Calculated properties

SrCaBr₄ (space group R3̄m, #166), neutral v_Ca, 24-atom cell / PBEsol / net spin moment of the cell: 0.000 μB / largest spin moment on one atom: 0.000 μB
Ti₈Si₇Ge (space group P2/m, #10), As_Si (site 5 of 5), 1 in 14 / r²SCAN+D3(BJ) (remark: doubtful: it includes the strain energy of another functional's geometry) / substitution energy: 0.14 eV